formula & case & functional & remark & log10(rate/s⁻¹) per free site from the gas at 1 Torr, 400 °C & log10(rate/s⁻¹) per free site from the gas at 1 Torr, 600 °C & log10(rate/s⁻¹) per free site from the gas at 1 Torr, 800 °C & log10(rate/s⁻¹) per free site from the gas at 1 Torr, 1000 °C \\
\hline
Br-passivated Si(001)-(2×1) & reaction H2(g) + Br* → H* + HBr(g) (exchange with a surface group; the two bonds swap partners) at a surface Si atom, periodic surface cell, 2.36 nm² & transition-state theory on rev-vdW-DF2//r²SCAN+rVV10 & not checked against measurements & -10.5 & -7.2 & -5.1 & -3.6 \\